Computed values

Task: estimate the RPBE//rev-vdW-DF2 result for the dissociation of adsorbed CH3C(CH)NH into adsorbed CH3C(CH)N and H on the Al/Ni-terminated NiAl(110) surface (remark: not checked against measurements).
Answer: reaction energy (each species adsorbed separately) 0.46 eV

Q: What does HSE06 give for an oxygen divacancy in monoclinic HfZrO4 in Pc (atomically ordered alloy, global-minimum geometry for each charge state q) (remark: not checked against measurements)?
A: The lowest principal value of the elastic dipole (positive if it expands the crystal) (charge +2, Fermi level at the valence band top) is -8.2 eV, the middle principal value of the elastic dipole (positive if it expands the crystal) (charge +2, Fermi level at the valence band top) is -1.9 eV and the highest principal value of the elastic dipole (positive if it expands the crystal) (charge +2, Fermi level at the valence band top) is 1.5 eV.

Task: estimate the r²SCAN+rVV10 result for the reaction 1/2 Cl2(g) → Cl(surface) on Pt(110) + 9.2 Cl/nm² (adsorbed on the bare surface) (0.87 nm² slab cell) (remark: this method missed its lab check; its electronic state is in doubt; r2SCAN+rVV10's magnetism here may be an artefact).
Answer: mean reaction energy (from zero up to this coverage) -1.73 eV and mean reaction energy (from 6.9 per nm² up to this coverage) -1.15 eV

Q: What does ωB97M-V//ωB97X-D3(BJ) give for the gas-phase dissociative electron attachment e⁻ + Si(OMe)3(OtBu) → Si(OMe)2(OtBu) + OCH3⁻ (remark: not checked against measurements)?
A: The thermochemical threshold energy at 0 K is 3.92 eV.

Task: estimate the r²SCAN+rVV10 result for single Pd atom on freestanding monolayer 1H-MoS2 with a V_Mo defect (at the lowest-energy site).
Answer: distance from the sheet's mid-plane 0.18 Å, Bader charge of Pd 0.37 e, Hirshfeld moment of Pd 0.00 μB, net spin moment 0 μB, shortest Pd-S distance 2.32 Å and shortest Pd-Mo distance 2.80 Å

Q: What does HSE06 + Boltzmann transport with a constant relaxation time give for LuPd2Si2 in I4/mmm (r2SCAN structure) (remark: the same calculation in r2SCAN missed its lab check on Hall coefficients for a constant mean free path)?
A: The ordinary weak-field Hall coefficient at 295 K (negative if electron-like) (field along a) is 0.604 ×10⁻¹⁰ m³/C, the ordinary weak-field Hall coefficient at 295 K (negative if electron-like) (field along c) is -0.830 ×10⁻¹⁰ m³/C and the ordinary weak-field Hall coefficient at 295 K (negative if electron-like) (averaged over directions) is 0.126 ×10⁻¹⁰ m³/C.

Q: What does DD-r²SCAN give for Ru on Al's site in alpha-Al2O3 in R-3c (in its lowest form at each charge) (remark: not checked against measurements)?
A: The transition level above valence band (0/-1) is 5.44 eV, the pressure coefficient of the transition level's height above the valence band (0/-1) is 10 meV/GPa and the pressure coefficient of the transition level's depth below the conduction band (0/-1) is 40 meV/GPa.

Q: What does r²SCAN+rVV10 give for the reaction N-H* + Ge2H6 → N-GeH2(GeH3)* + H2 on a-Si3N4 with an areal density of 4.3 per nm² for NH2 and 4.3 per nm² for NH (in-plane cell area 1.16 nm²) (remark: not checked against measurements; its edge-sharing tetrahedra may be unusually reactive; one patch of a glass that a learned potential made; the slab has a lower form)?
A: The reaction energy (from the separated reactants to the adsorbed products) is -0.15 eV, the reaction energy (from the separated reactants to the separated products) is -0.04 eV and the desorption energy of the gaseous product is 0.11 eV.

Task: estimate the HSE06 result for osmium on the silicon site in 4H-SiC in P63mc (energetically preferred configuration in each charge state) (remark: not checked against measurements).
Answer: transition level above valence band (0/-1) 2.77 eV, pressure coefficient of the transition level's height above the valence band (0/-1) 4 meV/GPa and pressure coefficient of the transition level's depth below the conduction band (0/-1) -2 meV/GPa

Task: estimate the LAK on r²SCAN geometries result for an O atom (bonded to 1 Ga and 3 Zn; 3.83 Å from the defect) at interstitial H (charge -1; as a hydroxyl; nearest metals Ga at 2.5 Å, Ga at 2.5 Å, Ga at 2.8 Å, Ga at 2.9 Å and In at 3.0 Å) in amorphous InGaZnO4 (remark: such values missed their lab check; a learned potential made the glass; metals trap two of the electrons, and in HSE06 such forms are almost never as stable as charge +1; includes a lasting rearrangement of the glass; the sign means little, as η is near 1).
Answer: quadrupole coupling C_Q of ¹⁷O -2.78 MHz

Q: What does r²SCAN with HSE06 band edges give for C on Al's site in ScAl7N8 in Cm (an ordered alloy, on the 2a site with 4 N neighbours at a mean 1.91 Å, in the growth that favours it most, with chemical potentials relative to the elements of 0 eV for C and -2.23 eV for Al) (remark: the host itself is unstable; the chemical potentials are unsure; an unsure finite-size correction; not checked against measurements)?
A: The formation energy with Fermi level at valence band top (charge -3) is 18.62 eV and the formation energy with Fermi level at valence band top (charge -4) is 24.13 eV.

Q: What does RPBE give for the (332)[1-10] symmetric tilt grain boundary in θ-CuAl2 (remark: not checked against measurements; sensitive to the k-points)?
A: The grain boundary energy is 0.175 J/m².

Q: What does HISS give for tin on the silicon site adjacent to an oxygen monovacancy in alpha-quartz SiO2 (spin state with total moment 1 μB for defect charge +1 and 0 μB for defect charge 0) (remark: one charge is never the lowest (negative U); one vibration describes it poorly; other motions may carry the capture; such barriers missed their lab check, and real ones can be far lower)?
A: The Marcus capture barrier (electron capture at charge +1) is 1.64 eV.

Q: What does ωB97X-D3(BJ) give for gaseous CuCl(thf)⁻ (doublet, in loosely held pieces, anion of: chloro(tetrahydrofuran)copper)?
A: The zero-point energy is 3.250 eV.

Q: What does HSE06 give for a Si vacancy near the interface of SiO2 on the polar faces of 4H-SiC (0.7 Å into the 4H-SiC from interface 1, the Si face, (0001), of 4H-SiC against SiO2, at a site bonded to 3 C + 1 O) (remark: one site in one model; one charge is only metastable; not converged with the cell's size; this method missed its lab check)?
A: The transition level above valence band of 4H-SiC (-3/-4) is 3.45 eV, the transition level below conduction band of 4H-SiC (-3/-4) is -0.32 eV, the transition level above valence band of amorphous SiO2 (-3/-4) is 5.63 eV and the transition level below conduction band of amorphous SiO2 (-3/-4) is 1.84 eV.

Task: estimate the HSE06 on r²SCAN geometries result for silicon replacing germanium at the Shockley partial of 90° character in cubic Ge in Fd-3m (Burgers vector 1/6⟨112⟩, line along ⟨110⟩, glide plane (111), core structure: glide set, with the double-period reconstruction, one defect per 16.1 Å of line) (remark: not checked against measurements; an electronic state is unsure).
Answer: most stable charge state (at the core, Fermi level at mid-gap) 0.00 e and most stable charge state (in the bulk, Fermi level at mid-gap) 0.00 e